one-shot HSE06 on r²SCAN+rVV10 orbitals and geometries predicts that a free-standing (011) film of 16 cation layers cut from polar orthorhombic (Pca21) ZrO2 (polar axis c, bare, faces named by its polarization as cut) (remark: not checked against measurements) has a total energy of the corresponding bulk phase relative to the bulk m-phase (P21/c) of 62.4 meV per cation.

r²SCAN on r²SCAN+rVV10 geometries predicts that an unsupported (111) nanosheet comprising 5 cationic layers of orthorhombic Pca21-Hf0.5Zr0.5O2 (P ∥ c, alternating Hf/Zr planes, 3 H2O(ads)/45 Å² on each face) (remark: not checked against measurements) has a total energy of the corresponding bulk phase relative to the bulk m-phase (P21/c) of 54.6 meV per cation.